First-principles data

compound & symmetry & system & method & remark & result \\
\hline
CaLa$_2$Zn$_3$ & P4/mmm, No. 123 & neutral Zn-on-La antisite (ZnLa), 24-atom cell, from the pure elements & HSE06 & doubtful: it includes the strain energy of another functional's geometry & formation enthalpy 0.8 eV \\
Ca$_8$As$_5$S & I$\bar{4}$, No. 82 & - & r2SCAN & - & near-Fermi-level density of states (DOS, window half-width ≈ 0.4 eV) 0.471 states/eV per atom \\
Sc$_3$S$_2$ & R$\bar{3}$m, No. 166 & (11$\bar{2}$0)-oriented surface, 3.6 Å film & HSE06 & - & calculated band gap 0.0 eV \\
TiNiGe & P31m & neutral Ge vacancy (next to 3 Ni and 6 Ti), 27-atom cell & HSE06 & - & near-Fermi-level density of states (DOS, window half-width ≈ 0.4 eV) 0.471 states/eV per atom \\
Mn$_4$Fe$_8$CoNi & C2, No. 5 & - & SevenNet-0 (machine-learned potential) & - & Debye temperature Θ$_D$ from the average sound velocity 444.8 K \\
CaRhSi & P4/nmm & Ni substituting for Si, 1 in 8 & r2SCAN+rVV10 & - & substitution energy 2.0 eV \\
barium hexaboride & Pm$\bar{3}$m, No. 221 & - & HSE12s & - & calculated lowest direct bandgap 0.296 eV \\
Sc3Te4 & Pbam & Br substituting for Te (4-fold site), 1 in 16 & PET-OMat-S (machine-learned potential) & - & substitution energy -0.3 eV \\
GdPdSb & - & thin (10$\bar{1}$0)-oriented layer, about 8 Å thick, with Pt for the outermost Pd & r2SCAN & - & total magnetic moment per atom 2.4 μ_B/atom \\
Ag$_2$CuAl$_2$ & Imm2, No. 44 & (0 1 0)-oriented surface, 5.6 Å film & HSE06 & - & near-Fermi-level density of states (DOS, window half-width ≈ 0.2 eV) 0.342 states/eV per atom \\
Mn$_4$CoPd$_2$Ni & I4/mmm, No. 139 & - & BEEF-vdW & - & total magnetic moment per atom 2.3 μ_B/atom \\
InBP2 & R3m & Ge substituting for In (site 2 of 2), 1 in 8 & r2SCAN & - & near-Fermi-level density of states (DOS, window half-width ≈ 0.4 eV) 0.136 states/eV per atom \\
K3Cu2F7 & I4/mmm & neutral F vacancy (site 3 of 3), 24-atom cell & PBEsol & - & near-Fermi-level density of states (DOS, window half-width ≈ 0.4 eV) 0.274 states/eV per atom; spin polarization near the Fermi level -41.76 %; M$_{tot}$ per cell 2.806 Bohr magnetons; largest atomic spin magnetic moment 0.596 Bohr magnetons \\
Hf$_2$Ta$_3$VC$_6$ & C2/m, No. 12 & (1 0 0)-oriented surface, 4.7 Å film & r2SCAN & - & near-Fermi-level density of states (DOS, window half-width ≈ 0.2 eV) 0.568 states/eV per atom \\
LaPt$_4$Zn$_2$Al & R$\bar{3}$m, No. 166 & - & HSE06 & - & near-Fermi-level density of states (DOS, window half-width ≈ 0.4 eV) 0.374 states/eV per atom \\
MgZn$_3$Ge$_2$O$_8$ & R$\bar{3}$m, No. 166 & - & PBEsol & - & theoretical density 5.684 g cm⁻³; average nearest-neighbour interatomic distance 1.875 Å; lattice parameter a 5.877 Å; lattice parameter c 14.47 Å; average nearest-neighbor distance around Mg (CN = 6) 2.073 Å; average nearest-neighbor distance around Zn (CN = 6) 2.093 Å \\